compound, space group, system, functional, remark, formation energy [eV/atom]
ordered Sn₀.₅Si₀.₅O₂, P321, -, PBEsol, -, -2.08
CuPt₇, Fm-3m, -, PBE, doubtful: it includes the strain energy of another functional's geometry, -0.06
PtNi₃Si₄, R3, -, SevenNet-0 (machine-learned potential), -, -0.43
CsTe2Se6, R-3m, -, PET-MAD-S 1.6 (machine-learned potential), -, -0.10
ordered Mg₀.₅Zn₀.₅O, Cm, -, PBE, doubtful: the cell isn't fully relaxed, -1.97
WTiS₂Se₂, P-6m2, -, LDA, doubtful: it includes the strain energy of another functional's geometry, -0.97
Li₂Mn₂B₂O₇, P2₁/m, -, PBE+U, -, -2.38
K4Co3O5, P-1, -, PBE+U, -, -1.38
Re₂SSe₂Te, P3m1, -, rSCAN, doubtful: it includes the strain energy of another functional's geometry, -0.07
Sc₂In₂AlN₅, Imm2, -, SevenNet-0 (machine-learned potential), -, -0.85
ordered Al₂Se₁.₅Te₁.₅, P2/m, -, PBE+D3(BJ), -, -0.53
LuScSi2O7, C2/c, C2 order with 33% unlike pairs, WC, doubtful: it includes the strain energy of another functional's geometry, -3.20